Simulation summary

1. 4H-SiC (P63mc), C on Si's site next to N on C's site, 4H polytype, charge 0, Cs symmetry, atom: the defect's N, with 3 Si as neighbours: DFT-r2SCAN on-site force constant (stiffest axis, with all other atoms held) 30.3 eV/Å², on-site force constant (middle axis, with all other atoms held) 29.5 eV/Å², on-site force constant (softest axis, with all other atoms held) 10.7 eV/Å²
2. hexagonal GaN, P–N complex (P_N–N_i), charge 0, Cs symmetry, atom: the defect's P, with 1 N and 4 Ga as neighbours: DFT-r2SCAN on-site force constant (stiffest axis, with all other atoms held) 44.8 eV/Å², on-site force constant (middle axis, with all other atoms held) 29.9 eV/Å², on-site force constant (softest axis, with all other atoms held) 3.62 eV/Å²